Simulation summary

According to HSE06 on r2SCAN geometries, an O atom (bonded to 1 In, 1 Ga and 2 Zn; 3.43 Å from the defect) at an O vacancy holding one H (charge +1; as H on metal; the missing O was bonded to 1 Ga and 3 Zn; nearest metals Zn at 1.8 Å, Zn at 1.9 Å, Zn at 2.6 Å, Ga at 3.0 Å and In at 3.4 Å) in amorphous InGaZnO4 (a-InGaZnO4) (remark: such values missed their lab check; a learned potential made the glass; the sign means little, as η is near 1) has a ¹⁷O C_Q of 1.98 MHz. According to DFT-r2SCAN, an O atom (bonded to 2 In and 2 Zn at 1.97 to 2.15 Å) in amorphous multicomponent oxide with In, Ga and Zn cations in a mole ratio of 4:2:3 (pristine, quenched model 6) (remark: such values missed their lab check; a learned potential made the glass) has a ¹⁷O C_Q of 1.70 MHz and a quadrupolar asymmetry parameter ηQ of 0.28. According to r2SCAN with semicore states, an O atom (bonded to 3 Zn at 1.88 to 1.91 Å) in amorphous multicomponent oxide with In, Ga and Zn cations in a mole ratio of 1:1:4 (pristine, quenched model 2) (remark: such values missed their lab check; a learned potential made the glass) has a ¹⁷O C_Q of 3.95 MHz. At the DFT-r2SCAN level, an O atom (bonded to 3 Ga at 1.83 to 1.96 Å) in amorphous ternary oxide containing indium and gallium in a mole ratio of 1 to 1 (pristine, quenched model 3) (remark: such values missed their lab check; a learned potential made the glass) shows a ¹⁷O C_Q of 5.93 MHz and a quadrupolar asymmetry parameter ηQ of 0.17. At the DFT-r2SCAN level, an O atom (bonded to 3 In; 3.17 Å from the defect) at an O vacancy holding one H (charge +1; as H on metal; the missing O was bonded to 2 In and 1 Ga; nearest metals In at 2.0 Å, In at 2.4 Å, Ga at 2.4 Å, Ga at 3.2 Å and Zn at 3.5 Å) in amorphous In-Ga-Zn oxide (In:Ga:Zn = 3:1:2) (remark: such values missed their lab check; a learned potential made the glass) shows a ¹⁷O C_Q of 6.02 MHz and a quadrupolar asymmetry parameter ηQ of 0.48. According to DFT-r2SCAN, an O atom (bonded to 1 Ga and 2 Zn at 1.82 to 2.03 Å) in amorphous multicomponent oxide with In, Ga and Zn cations in a mole ratio of 1:1:2 (pristine, quenched model 3) (remark: such values missed their lab check; a learned potential made the glass) has a ¹⁷O C_Q of 5.12 MHz and a quadrupolar asymmetry parameter ηQ of 0.52. At the LAK on r2SCAN geometries level, an O atom (bonded to 3 In; 2.48 Å from the defect) at an O vacancy (charge 0; the missing O was bonded to 1 In and 2 Ga; nearest metals Ga at 1.4 Å, In at 1.9 Å, Ga at 2.0 Å, In at 3.5 Å and In at 3.6 Å) in amorphous multicomponent oxide with In, Ga and Zn cations in a mole ratio of 4:1:1 (remark: such values missed their lab check; a learned potential made the glass) shows a ¹⁷O C_Q of 4.73 MHz. At the HSE06 on r2SCAN geometries level, an O atom (bonded to 3 Ga; 3.62 Å from the defect) (the higher in coupling of 2 such) at an O vacancy holding one H (charge -1; as H on metal; the missing O was bonded to 3 Ga; nearest metals Ga at 1.7 Å, Ga at 1.8 Å, Ga at 2.5 Å, Ga at 3.0 Å and Ga at 3.7 Å) in amorphous Ga2O3 (a-Ga2O3) (remark: such values missed their lab check; a learned potential made the glass; metals trap two of the electrons, and in HSE06 such forms are almost never as stable as charge +1; the sign means little, as η is near 1) shows a ¹⁷O C_Q of -3.39 MHz. According to LAK on r2SCAN geometries, an O atom (bonded to 3 In and 1 Ga; 3.40 Å from the defect) at interstitial H (charge +1; as a hydroxyl; nearest metals Ga at 2.3 Å, In at 2.5 Å, Ga at 2.7 Å, Ga at 2.8 Å and In at 3.1 Å) in amorphous ternary oxide containing indium and gallium in a mole ratio of 1 to 2 (remark: such values missed their lab check; a learned potential made the glass) has a ¹⁷O C_Q of 1.30 MHz.